Computed values

With r2SCAN, we obtain for Sc<sub>4</sub>Cu<sub>2</sub>AuAl in R-3m a width of the hyperbolic region of 0.00 eV and an average imaginary part of the interband relative permittivity (800–2500 nm) of 26.
With r2SCAN, we obtain for ZrNbN<sub>2</sub> in Pbcm a width of the hyperbolic region of 0.56 eV and an average imaginary part of the interband relative permittivity (800–2500 nm) of 15.
With r2SCAN, we obtain for ScNi<sub>2</sub>B<sub>2</sub> in I4/mmm a width of the hyperbolic region of 0.00 eV and an average imaginary part of the interband relative permittivity (800–2500 nm) of 50.
Calculations on Ti<sub>3</sub>Fe<sub>2</sub>Ga<sub>3</sub> in P-62m with r2SCAN yield a width of the hyperbolic region of 0.00 eV and an average imaginary part of the interband relative permittivity (800–2500 nm) of 41.
With r2SCAN, we obtain for La<sub>2</sub>MgAg<sub>3</sub>Ga<sub>4</sub> in P-4m2 a width of the hyperbolic region of 0.00 eV and an average imaginary part of the interband relative permittivity (800–2500 nm) of 31.
With r2SCAN, we obtain for MnGa in I4<sub>1</sub>/amd a width of the hyperbolic region of 0.00 eV and an average imaginary part of the interband relative permittivity (800–2500 nm) of 26.
With r2SCAN, we obtain for SrScIrO<sub>6</sub> in P312 a width of the hyperbolic region of 0.00 eV and an average imaginary part of the interband relative permittivity (800–2500 nm) of 1.9.
Calculations on Sr<sub>3</sub>Mg<sub>2</sub>Cu<sub>4</sub> in C2/m with r2SCAN yield a width of the hyperbolic region of 0.00 eV and an average imaginary part of the interband relative permittivity (800–2500 nm) of 36.
Calculations on Ba<sub>3</sub>In<sub>8</sub>Al<sub>3</sub> in C2/m with r2SCAN yield a width of the hyperbolic region of 0.00 eV and an average imaginary part of the interband relative permittivity (800–2500 nm) of 43.
With r2SCAN, we obtain for TaIr<sub>3</sub>In<sub>2</sub> in P4/mmm a width of the hyperbolic region of 0.00 eV and an average imaginary part of the interband relative permittivity (800–2500 nm) of 24.
Calculations on Y<sub>3</sub>Zr<sub>4</sub> in P6<sub>3</sub>/m with r2SCAN yield a width of the hyperbolic region of 0.00 eV and an average imaginary part of the interband relative permittivity (800–2500 nm) of 40.
With r2SCAN, we obtain for Sr<sub>2</sub>Ni<sub>4</sub>SnAs<sub>3</sub> in P-4m2 a width of the hyperbolic region of 0.00 eV and an average imaginary part of the interband relative permittivity (800–2500 nm) of 27.